crystal	space group	method	theoretical band gap [eV]
PtAl4Sn	P4/mmm, #123	HSE06	0.00
Ba2HgO2Br2	C2/m, #12	DSH	6.21